Within MS-B86bl, ordered Hf0.5Zr0.5W2 (F-43m, No. 216) is found to have a formation energy of -0.16 eV/atom.
Within r²SCAN, Y2NiPdAs2 (Pmc21) (remark: doubtful) is found to have a formation energy of -1.24 eV/atom.
NaTaOCl4 (C2/m, No. 12) was studied in r²SCAN+D3(BJ), where its formation energy equals -2.07 eV/atom.
Within SCAN, MgAl2SeS3 (Cm, No. 8) (remark: doubtful: it includes the strain energy of another functional's geometry) is found to have a formation energy of -1.34 eV/atom.
Within HSE06+D3(BJ), a sheet of Hf3Se2 (I4/mmm) (1 layer) (remark: doubtful: it includes the strain energy of another functional's geometry) is found to have a formation energy of -0.94 eV/atom.
Ga4NP2As (P3m1, No. 156) was studied in PET-OMat-S (machine-learned potential), where its formation energy equals -0.22 eV/atom.
Within rVV10, HgTeSe2 (C2/m, No. 12) is found to have a formation energy of -0.07 eV/atom.
Ca3Ag2 (P4/mbm, No. 127) was studied in vdW-DF-cx (remark: doubtful: it includes the strain energy of another functional's geometry), where its formation energy equals -0.27 eV/atom.
Ba4CuAgAu2O8 (I4/mmm) was studied in MACE-MPA-0 (machine-learned potential), where its formation energy equals -1.59 eV/atom.
Within PBEsol, In3GaAl6As6Sb4 (C2) is found to have a formation energy of -0.21 eV/atom.
Al3B2As5 (Imm2, No. 44) was studied in r²SCAN+D3(BJ)+SOC (remark: doubtful: it includes the strain energy of another functional's geometry), where its formation energy equals -0.24 eV/atom.
Within PET-OMat-S (machine-learned potential), Mg2LaY2 (Cmcm) is found to have a formation energy of -0.07 eV/atom.
Within LDA, Ca3Hg2P4 (C2/m) (remark: doubtful: it includes the strain energy of another functional's geometry) is found to have a formation energy of -0.75 eV/atom.
Zn2HgSe3 (P1) was studied in TM (remark: doubtful: it includes the strain energy of another functional's geometry), where its formation energy equals -0.36 eV/atom.
InAl2As2Sb (I-4m2, No. 119) was studied in HSE06, where its formation energy equals -0.40 eV/atom.
Within rVV10, a freestanding sheet of ordered MoS1.25Se0.5Te0.25 (Pm, No. 6) (1-layer) is found to have a formation energy of -0.68 eV/atom.
Within r²SCAN, ordered Ba0.5Sr1.5NiO4 (Amm2, No. 38) (remark: doubtful: it includes the strain energy of another functional's geometry) is found to have a formation energy of -2.18 eV/atom.
Sr2CaPbS4 (P2/m) was studied in PET-OMat-S (machine-learned potential), where its formation energy equals -1.74 eV/atom.
Ti5In4 (I4/mmm, No. 139) was studied in MACE-MPA-0 (machine-learned potential), where its formation energy equals -0.05 eV/atom.
Within HSE06, Ba2Al (P-62m, No. 189) is found to have a formation energy of -0.06 eV/atom.
ordered CuAl0.5Ga0.5Se0.5Te1.5 (Cm, No. 8) was studied in PBEsol, where its formation energy equals -0.29 eV/atom.
Mg3IrAu2 (P4/mmm, No. 123) was studied in r²SCAN, where its formation energy equals -0.53 eV/atom.
Within PET-OMat-S (machine-learned potential), Ni3PdPt4Sn4 (Cm) is found to have a formation energy of -0.28 eV/atom.
Within r²SCAN, K2TlFeO4 (I-4, No. 82) (remark: not the ground state) is found to have a formation energy of -1.44 eV/atom.
ZrTiGe (Ima2) was studied in MACE-MPA-0 (machine-learned potential), where its formation energy equals -0.60 eV/atom.
Within r²SCAN+SOC, ordered Hg0.2Zn0.8S0.4Te0.6 (Cm, No. 8) (remark: doubtful: it includes the strain energy of another functional's geometry) is found to have a formation energy of -0.58 eV/atom.
ScIrCoSn (F-43m, No. 216) was studied in PBEsol, where its formation energy equals -0.56 eV/atom.
Within r²SCAN-L, Zr2TiCu (P4/mmm, No. 123) (remark: doubtful: it includes the strain energy of another functional's geometry) is found to have a formation energy of -0.07 eV/atom.
InSbSeTe2 (R-3m, No. 166) was studied in r²SCAN+rVV10 (remark: doubtful: it includes the strain energy of another functional's geometry), where its formation energy equals -0.32 eV/atom.
Within LDA, eta-Ta2N3 (remark: doubtful: it includes the strain energy of another functional's geometry) is found to have a formation energy of -1.47 eV/atom.
ZrTi2SiO8 (Cmmm) was studied in SevenNet-l3i5 (machine-learned potential), where its formation energy equals -2.92 eV/atom.
Within HSE06, LaYCu2 (Fm-3m, No. 225) (remark: doubtful: it includes the strain energy of another functional's geometry) is found to have a formation energy of -0.18 eV/atom.